DFT results

| Compound | Space group | Theory | Shear modulus G [GPa] | Young's modulus E [GPa] | observed |
|---|---|---|---|---|---|
| tetragonal TlNbO3 (thallium niobate) | No. 99 | DFT-PBEsol | 29 | 76 | - |
| Sc2NiCu3 | R-3m | DFT-r2SCAN | 54 | 143 | - |
| orthorhombic Zr8TiTa3Pd32Al14 | No. 35 | DFT-r2SCAN | 65 | 173 | - |
| Na3AsTe3 | P213 | r²SCAN+rVV10 | 8 | 22 | - |
| monoclinic CoSn3Br3 | No. 11 | r²SCAN+rVV10 | 15 | 38 | - |
| monoclinic Ra2Fe2GeO7 | No. 4 | r²SCAN+U | 33 | 87 | - |
| hexagonal ScSe (scandium monoselenide) | No. 194 | DFT-r2SCAN | 53 | 131 | - |
| Ac2RuRhGe2 | P-4m2 | DFT-PBEsol | 40 | 99 | - |
| W3IrC2 | P-6m2 | DFT-r2SCAN | 234 | 581 | - |
| tetragonal Hf3Os2Ag2 | No. 139 | DFT-PBEsol | 72 | 192 | - |
| monoclinic SbO(AsO4) | No. 14 | r²SCAN+rVV10 | 54 | 132 | - |
| tetragonal CdGaAlSiP4 | No. 82 | DFT-r2SCAN | 48 | 121 | - |
| Ca7La4Ge6 | C2/m | DFT-r2SCAN | 27 | 67 | - |
| monoclinic GdY17Ga6O36 | No. 8 | DFT-r2SCAN | 68 | 176 | - |
| monoclinic Na2NiGa6Al20O41 | No. 12 | DFT-r2SCAN | 96 | 244 | - |
| monoclinic Ga4O5F2 | No. 12 | rev-vdW-DF2 | 54 | 140 | - |
| orthorhombic AgW4N6 | No. 25 | DFT-r2SCAN | 65 | 176 | - |
| HgMo2Te4 | P-3m1 | r²SCAN+rVV10 | 20 | 50 | - |
| monoclinic Gd7Cu16MnO32 | No. 3 | r²SCAN+U | 66 | 175 | - |
| Li3V4B10F2 | R-3m | DFT-PBEsol | 117 | 285 | - |
| cubic NiZnAs | No. 216 | DFT-r2SCAN | 31 | 87 | - |
| monoclinic Mg5Cd3Hf4O16 | No. 5 | r²SCAN+rVV10 | 56 | 149 | - |
| orthorhombic SbAs3S4F6 | No. 57 | r²SCAN+rVV10 | 6 | 15 | - |
| orthorhombic CaF2 (calcium fluoride) | No. 62 | r²SCAN+rVV10 | 39 | 103 | CaF2 (Fm-3m): shear modulus = 42.7 GPa, Young's modulus = 110 GPa |